Simulation summary

compound & symmetry & system & method & result \\
\hline
monoclinic CaMg$_5$ZnCu & C2/m & - & r2SCAN & electronic density of states near the Fermi level (within about 0.4 eV) 0.434 states/eV per atom; energy relative to the ordered Imm2 structure 1.061 meV per atom \\
orthorhombic Pt$_2$NiZn & Pmmm & without spin polarization & PBEsol & electronic density of states near the Fermi level (within about 0.4 eV) 1.287 states/eV per atom; energy with respect to the ferromagnetically initialized state 30.49 meV per Ni atom \\
rhombohedral Ba$_6$Cu$_5$O$_{15}$ & R32 & - & PBEsol & electronic density of states near the Fermi level (within about 0.4 eV) 0.548 states/eV per atom; spin polarisation in the vicinity of the Fermi level 52.01 %; largest single-site spin moment (m$_{max}$) 0.734 Bohr magnetons \\
monoclinic InBiSe$_2$ & C2/m & - & SCAN+rVV10 & electronic density of states near the Fermi level (within about 0.4 eV) 0.067 states/eV per atom \\
monoclinic TaNb$_2$Ni$_2$Al$_7$ & Cm & - & MS2 & electronic density of states near the Fermi level (within about 0.4 eV) 0.591 states/eV per atom \\
tetragonal YSn$_3$ & P4/mmm & in the unit cell of NpSn$_3$ & HSE06 & electronic density of states near the Fermi level (within about 0.4 eV) 0.410 states/eV per atom \\
orthorhombic Ta$_6$W$_5$Nb & Immm & (001) biaxial strain, ε = -0.5% & LDA & electronic density of states near the Fermi level (within about 0.4 eV) 0.858 states/eV per atom \\
monoclinic Ca$_4$Au$_2$Se & P2$_1$/m & - & v2-sregTM & electronic density of states near the Fermi level (within about 0.4 eV) 0.522 states/eV per atom \\